Simulation summary

Within PW91, tetragonal PbBi (P4/mmm) (-3% biaxial strain in the (110) plane, other dimensions held) is found to have a density of states N(E) averaged over approximately E$_{F}$ ± 0.2 eV of 0.503 states/eV per atom and an average v$_{F}$ of 11.55 10⁵ m/s. CoPtGeSi (Pm) (on the lattice of CoNiGeSi) was studied in DFT (PBEsol), where its density of states N(E) averaged over approximately E$_{F}$ ± 0.2 eV equals 0.249 states/eV per atom. Within r2SCAN meta-GGA, tetragonal SnCd$_{3}$Se$_{2}$Te$_{2}$ (P4mm) is found to have a density of states N(E) averaged over approximately E$_{F}$ ± 0.2 eV of 0.172 states/eV per atom. trigonal hafnium ditelluride (P$\bar{3}$m1) was studied in vdW-DF-cx, where its density of states N(E) averaged over approximately E$_{F}$ ± 0.2 eV equals 0.263 states/eV per atom, its average v$_{F}$ equals 4.516 10⁵ m/s, its shear modulus (VRH average) equals 25.09 GPa, its VRH Young's modulus equals 61.24 GPa, its stiffness matrix element C11 equals 89.41 GPa and its stiffness matrix element C12 equals 21.27 GPa. rhombohedral PbSi$_{4}$C$_{2}$Ge$_{3}$ (R3m) (+2.4% biaxial strain in the (0001) plane) was studied in DFT-LDA, where its density of states N(E) averaged over approximately E$_{F}$ ± 0.2 eV equals 0.198 states/eV per atom. Within r2SCAN+rVV10, trigonal PtSiCSn (P3m1) (+1.5% biaxial strain in the (0001) plane, other dimensions held) is found to have a density of states N(E) averaged over approximately E$_{F}$ ± 0.2 eV of 0.298 states/eV per atom. Within MS2, tetragonal CrZrN$_{2}$ (P4/mmm) is found to have a density of states N(E) averaged over approximately E$_{F}$ ± 0.2 eV of 0.316 states/eV per atom, an average v$_{F}$ of 6.220 10⁵ m/s, a spin polarization P close to the Fermi level of -0.90 % and a largest local spin magnetic moment μ$_{spin}$ of 2.457 μ_B. Within r2SCAN+D4, Al2B2N3As (R3m) (at 3 GPa) is found to have a density of states N(E) averaged over approximately E$_{F}$ ± 0.2 eV of 0.088 states/eV per atom.